DFT results

Formula  Method  Remark  Minimum energy thermochemically required for the reaction at 0 K [eV]
gas-phase dissociative ionization e⁻ + SnH3(iPr) → SnH2(iPr)⁺ + H + 2 e⁻  ωB97M-V//ωB97X-D3(BJ)  not checked against measurements  10.11